DFT results

At the HSE06 on r²SCAN+rVV10 geometries level, wurtzite AlN co-doped with Zn (33.3% of cation sites) and V (16.7% of cation sites) (0 GPa, one Al24Zn16V8N48 quasirandom supercell, lowest of the unconstrained ferroelectric switching paths found, 48 formula units) shows a calculated E_g (at the transition state) of 1.4 eV. At the CCSD(T)//PBE0-D3(BJ) level, the gas-phase reaction InCl2(NEtMe) → InCl(NEtMe) + Cl (remark: not checked against measurements) shows a BDE_298 of 356.7 kJ/mol. According to rev-vdW-DF2, dissociation of adsorbed CH2C(CH2)NH2 into adsorbed CH2C(CH2)NH and an adsorbed H atom on Ni-terminated δ-Ni2Si(100) (axes b < a < c) has a length of the breaking N-H bond in the transition state of 1.53 Å, a magnitude of the imaginary frequency at the transition state in the rigid-slab approximation of 1162 cm^-1, a net charge on the adsorbate at the saddle point (Bader partitioning) of -0.39 e and a ZPE(TS) − ZPE(reactant state) of -0.23 eV. At the r2SCAN level, phosphorus hopping between interstitial positions in wurtzite BeO in P63mc (path: the lowest for long-range travel, charge -1) (remark: a rival form or path lies close; not checked against measurements) shows an energy barrier to migration with the cell volume changed hydrostatically by -1.5% of 1.070 eV, an energy barrier to migration with the cell volume changed hydrostatically by +1.5% of 1.032 eV, an activation energy for migration under -2% biaxial strain in the (001) plane of 1.142 eV, an activation energy for migration under +2% biaxial strain in the (001) plane of 0.886 eV, a lowest migration barrier over all orientations with uniaxial stress along [100] giving -1% strain of 1.079 eV and a lowest migration barrier over all orientations with uniaxial stress along [100] giving +1% strain of 1.055 eV. At the ωB97M-V//r²SCAN+rVV10 level, the reaction O-[C3H9Si]* + Hf(NO3)4 → O-Hf(NO3)3* + [C3H9Si]NO3 at a full inhibitor layer of (dimethylamino)trimethylsilane (bound by SiMe3(NMe2) + H* → SiC3H9* + C2H7N; 2.8 per nm²), less one molecule per cell, on non-crystalline SiO2 with 4.1 surface OH groups per square nanometer (supercell area of 1.45 nm²) (remark: not checked against measurements; one patch of a glass that a learned potential made; the slab has a lower form) shows a ΔE_TS (vs. separated reactants) of 0.80 eV, an E_TS − E_IS, with the adsorbed state as initial state (IS) of 1.88 eV, an energy of the adsorbed products relative to the separated reactants of -0.60 eV and a reaction energy including product desorption, relative to the separated reactants of -0.18 eV. According to r²SCAN+rVV10, the 4-cation-layer unsupported (110) slab of anatase TiO2 (space group I41/amd) (before adsorption) (remark: not checked against measurements) has a surface formation energy (mean of both faces) of 1.4 J/m² and a magnitude of the vacuum potential step across the slab of 0.00 eV. According to r2SCAN, an O atom (bonded to 2 In and 1 Zn; 3.23 Å from the defect) at an O vacancy holding one H (charge +1; as H on metal; the missing O was bonded to 1 In and 2 Zn; nearest metals Zn at 1.8 Å, Zn at 1.9 Å, In at 2.8 Å, Zn at 2.8 Å and Zn at 3.3 Å) in amorphous mixed oxide of indium, gallium and zinc in the atomic proportions 1:1:2 (remark: such values missed their lab check; a learned potential made the glass) has a ¹⁷O NMR quadrupolar coupling parameter C_Q of 4.67 MHz and a quadrupolar asymmetry of 0.51. According to HSE06 on r²SCAN geometries, an In atom (bonded to 5 O; 2.44 Å from the defect) at interstitial H (charge -1; as a hydroxyl; nearest metals In at 2.4 Å, In at 2.4 Å, In at 2.5 Å, In at 2.9 Å and Ga at 3.0 Å) in amorphous mixed oxide of indium, gallium and zinc in the atomic proportions 4:1:1 (remark: such values missed their lab check, which had only other elements; a learned potential made the glass; metals trap two of the electrons, and in HSE06 such forms are almost never as stable as charge +1; includes a lasting rearrangement of the glass) has an indium-115 quadrupolar coupling C_Q of -266 MHz. At the transition-state theory on rev-vdW-DF2//r²SCAN+rVV10 level, (1-ethyl-1,4-cyclohexadiene)(ethylbenzene)ruthenium adsorbed on a full inhibitor layer of ethanol (bound by EtOH → C2H5O* + ½ H2; 5.7 per nm²), less one molecule per cell, on clean Ru(0001) (1.57 nm² supercell, gas pressure 10 Pa) (remark: not checked against measurements; the inhibitors move aside, over an unknown barrier; with estimated vibrations) shows a lg θ_eq for molecular adsorption at 250 °C, with no reactions considered of -10.7. At the LDA level, tetragonal (P42/nmc) HfO2 with N on 6.25% of the anion sites and compensating vacancies on 3.12% of the O sites (stress-free, Hf32O58N4 cell) (remark: the same calculation in r2SCAN+rVV10 missed its lab check; the tetragonal cell is distorted, and is tetragonal only on average) shows a ΔE vs. Pca2_1 of 9.1 meV per formula unit. According to HSE06 on r²SCAN geometries, substitutional Au on the Si site at the 90° Shockley partial dislocation in cubic Si in Fd-3m (Burgers vector 1/6⟨112⟩, line along ⟨110⟩, glide plane (111), core structure: glide set, with the double-period reconstruction, one defect per 15.4 Å of line) (remark: the same calculation in r2SCAN missed its lab check) has an E_b to the dislocation (E_b > 0 attractive), E_F − E_VBM = 0.09 eV of 1.10 eV and an E_b to the dislocation (E_b > 0 attractive), E_F − E_VBM = 0.97 eV of 1.55 eV. According to r2SCAN, Si at the bcc Mo Σ5 (210)[001] symmetric tilt GB (Mo-site substitution at the site of greatest compression, GB area per solute 0.89 nm²) (remark: this method missed its lab check) has an energy of the segregated solute minus that of the solute on a substitutional site in bulk Mo of -0.51 eV. At the ωB97M-V with measured sublimation enthalpies and rev-vdW-DF2's formation energy of the solid level, the reaction Ru(tmm)(CO)3(g) + 1/3 Si3H8(g) → RuSi(s) + 2 C2H4(g) + 3 CO(g) + 1/3 H2(g) (tmm: trimethylenemethane) (remark: this method missed its lab check) shows a reaction enthalpy ΔH at T = 298 K of -0.30 eV. At the r²SCAN+rVV10 level, one Y atom on free-standing pristine monolayer 1H-WS2 (where it lands, in a periodic sheet of 81 atoms) shows an absolute HOMO level on the vacuum scale, atom side of -3.81 eV and an energy of the lowest unoccupied state referenced to the atom-side vacuum level of -3.56 eV. According to r²SCAN+rVV10, AlCl3 adsorbed on GaN(0001), with three Cl for every four top Ga atoms (coverage 0.95 per nm², intact) (remark: not checked against measurements; the slab has an unscreened polarization field) has an adsorption energy relative to ½ Al2Cl6 of 0.14 eV. At the r2SCAN level, a free-standing (0001) slab, 2.16 nm thick, of hexagonal N1 Ta1 in P-6m2 (15 atomic planes, top and bottom surfaces terminated by tantalum) (remark: this method missed its lab check on elements' work functions; magnetic here, unlike the bulk, perhaps spuriously) shows a work function of 5.14 eV. According to r2SCAN, a Zn atom (bonded to 5 O; to 4 O without the defect; 3.56 Å from the defect) at interstitial H (charge -1; as a hydroxyl; nearest metals Ga at 2.4 Å, In at 2.6 Å, Ga at 2.6 Å, In at 3.0 Å and Zn at 3.1 Å) in amorphous In-Ga-Zn oxide (In:Ga:Zn = 2:3:1) (remark: such values missed their lab check; a learned potential made the glass; metals trap two of the electrons, and in HSE06 such forms are almost never as stable as charge +1) has an electric quadrupole interaction constant C_Q(⁶⁷Zn) of 14.5 MHz and a quadrupolar asymmetry of 0.39. At the rev-vdW-DF2//r²SCAN+rVV10 level, the reaction La(CH3)3* → La vacancy + La(CH3)3(g) at a top La atom (originally bonded to 8 Cl) on (10-10) surface of LaCl3 (cell area 1.96 nm²) (remark: not checked against measurements) shows a desorption energy (E_des) of the etch product of 3.48 eV. At the r²SCAN+rVV10 level, the band of the O-H stretch of OH bonded to two Zn (the lower in wavenumber of 2 such; one mode per cell) on amorphous InGaZnO4 surface carrying 6.9 × 10¹⁴ OH/cm² (simulation cell of 1.2 nm²) (remark: not checked against measurements; one small patch, and a learned potential made the glass) shows an out-of-plane IR intensity per cell of 13 km/mol. According to r²SCAN+rVV10//rev-vdW-DF2, *CCHCHCHCC → *CHCHCHC + *C2 on the Al-terminated (100) facet of RuAl (remark: not checked against measurements) has a Δ_rE for separately adsorbed species of 0.59 eV. At the RPBE//rev-vdW-DF2 level, the elementary step CH3I* → CH3* + I* at the Al/Co-terminated (110) surface of CoAl (remark: not checked against measurements) shows a Δ_rE for separately adsorbed species of -1.42 eV. At the r²SCAN + Boltzmann transport with electron-phonon scattering level, rock-salt LaSb in Fm-3m (remark: this method missed its lab check; without dispersion, so weakly bound layers or chains may lie too far apart; its Fermi surface is small, so slight doping could change this greatly; may not be converged) shows a resistivity due to electron-phonon scattering at 295 K of 120 micro-ohm cm and a carrier mean free path of the electrons at 295 K, as the ρλ product over the electron-phonon resistivity of 25.3 nm. According to r²SCAN+rVV10, single vanadium adatom on suspended monolayer ZrS2 (1T polytype) without defects (remark: not checked against measurements; assumes that the spin changes freely) has a cross-layer diffusion barrier starting at the landing site of 2.59 eV. At the ωB97X-D3(BJ) level, gaseous GeBr4⁺ (doublet, cation of: germanium tetrabromide) shows a zero point energy (ZPE) of 0.109 eV, a harmonic wavenumber of the lowest-frequency vibration of 66 cm^-1 and a maximum harmonic vibrational wavenumber of 408 cm^-1.